Task: estimate the r2SCAN+U+rVV10 result for KSn2VCl8 [P-1].
Answer: V_zz(K) -1.95 ×10²¹ V/m², asymmetry parameter η of the K EFG tensor 0.28, abs(C_Q) for K 2.84 MHz, highest K NQR frequency 1.44 MHz, V_zz(Sn) -8.91 ×10²¹ V/m² and asymmetry parameter η of the Sn EFG tensor 0.39